Simulation summary

| Crystal | Space group | Case | Functional | Remark | Result |
|---|---|---|---|---|---|
| clean AlAs(001)-c(4×4)β | - | reaction Ga(CH3)3(g) → Ga(CH3)2* + CH3* (dissociative adsorption) at the two atoms of one dimer (bare As and bare As), the dimer is the middle one of its block, 1.28 nm² cell | RPBE//r²SCAN+rVV10 | r2SCAN+rVV10 missed its lab check on barriers; a lower path may exist | energy barrier measured from the adsorbed state 1.58 eV; ΔETS with reactants at infinite separation as reference 1.76 eV; reverse activation energy 1.71 eV; overall reaction barrier, maximum energy rise from any state to a subsequent state 1.76 eV |
| TiSi2 | Fddd, no. 70 | randomly distributed substitutional W on Ti sites, 9% of Ti sites, equivalent to 2.9 per 100 total lattice sites | DFT-PBEsol | - | root mean square deviation (RMSD) of atomic positions from the lattice sites 0.02 Å; maximum principal strain relative to the perfect crystal at equal volume, in any cell, ±2 percentage points 0.2 % |
| wurtzite AlN | P63mc, no. 186 | N on the Al site (NAl), charge +3, Cs symmetry, local vibrational mode: the highest of 2, mainly a stretch of N-N | DFT-r2SCAN | - | harmonic frequency ω 1111 cm^-1; harmonic LVM frequency (defect nitrogen as ¹⁵N instead of ¹⁴N) 1086 cm^-1; vibrational frequency in the harmonic approximation with an N at 1.34 Å from the defect's N labeled as ¹⁵N rather than ¹⁴N 1103 cm^-1 |
| single adatom of Rh at a step of type A (square microfacet) on Pt(111) | - | - | transition-state theory on PBEsol | the same calculation in r2SCAN+rVV10 missed its lab check on barriers; functionals disagree on its spin | rate constant k(25 °C) per path for hops along the step's lower edge 0.00077 s⁻¹; rate constant k(100 °C) per path for hops along the step's lower edge 1.2 s⁻¹; rate constant k(250 °C) per path for hops along the step's lower edge 5000 s⁻¹; rate constant k(400 °C) per path for hops along the step's lower edge 510000 s⁻¹ |
| reaction Ru(Me-amd)2(CO)2* → Ru(Me-amd)2(CO)* + CO* on Ru(0001) precovered with 15.7 Zn per nm² | - | 1.59 nm² cell, Me-amd: N,N'-dimethylacetamidinate | optB88-vdW//rev-vdW-DF2 | the same calculation in rev-vdW-DF2 missed its lab check on clean surfaces' barriers | barrier height from the adsorbed reactant to the transition state 1.19 eV; Ea,app (from the gas-phase reactant) 0.40 eV |
| (101) surface of α-cristobalite SiO2 with a single-silanol density of 4.9 nm⁻² | - | C atom (in C10H10O3Y; bonded to H, 2 C and Y; C-C 1.40 Å, C-Y 2.64 Å) of the adsorbed product of the step O-Y(C5H5)2* + O3 → O-Y(C5H5)(C5H5O3)* (earlier: YCp3 binds at O-H and loses Cp as CpH), surface coverage 0.61 nm⁻² | r²SCAN ΔSCF on r²SCAN+rVV10 geometries | not checked against measurements; the product may have lower forms | core-level C 1s binding-energy shift (relative to C bonded to H, 2 C and Y in gaseous YCp3) 0.64 eV; initial-state part of the C 1s shift (relative to C bonded to H, 2 C and Y in gaseous YCp3) 1.07 eV; final-state (screening) part of the C 1s shift (relative to C bonded to H, 2 C and Y in gaseous YCp3) -0.43 eV |
| Hf | P63/mmc | Be migration by the vacancy mechanism, on Hf's site, paired with a vacancy of Hf | DFT-r2SCAN | this method missed its lab check on differences between solutes | Q with thermal equilibrium vacancies 3.42 eV; activation energy for diffusion with a frozen-in vacancy concentration 0.90 eV |
| ZrC | Fm-3m, no. 225 | migration of the Os interstitial | RPBE on r²SCAN geometries | not checked against measurements | migration barrier in all three dimensions 0.91 eV; formation energy of the highest transition state for Os migration, referenced to bulk Os 8.91 eV |
| H_i in a-In-Hf-Zn-O (In:Hf:Zn = 3:1:2) | - | sample mean | HISS | a learned potential made the glass; not checked against measurements; some of its traps are shallow in r2SCAN, and may ionise in a larger cell | E_CBM − ε(+1/-1), each charge state in its own ground-state site 0.00 eV |
| gaseous Cu(acac)(NCMe)⁻ | - | doublet, rearranged, anion of: (acetonitrile)(acetylacetonato)copper | ωB97X-D3(BJ) | - | minimum Cu-O distance 1.961 Å; d(Cu–N) 2.795 Å |
| gas-phase protolysis Hf(N(CH3)2)4 + (CH3)3CNH2 → Hf((CH3)3CNH)(N(CH3)2)3 + HN(CH3)2 | - | - | ωB97M-V//ωB97X-D3(BJ) | - | Eckart tunneling correction factor for the highest transition state at 100 °C 1.7; Eckart tunneling correction factor for the highest transition state at 200 °C 1.5; Eckart tunneling correction factor for the highest transition state at 300 °C 1.4; Eckart tunneling correction factor for the highest transition state at 400 °C 1.3 |
| missing arsenic atom near the interface of In0.5Ga0.5As coherently grown on InP(001) | - | distance into In0.5Ga0.5As from interface 1: 0.8 Å, first coordination shell of 1 Ga and 3 In | DFT-HSE06 | one site in one model; one charge is only metastable; this method missed its lab check | ε_vert(+2→+1) − E_VBM(In0.5Ga0.5As) 0.16 eV; E(q = +1, geometry of q = +2) − E(q = +1, relaxed geometry) 0.66 eV; mass-weighted distortion ΔQ (+2/+1) 10.9 amu^½ Å |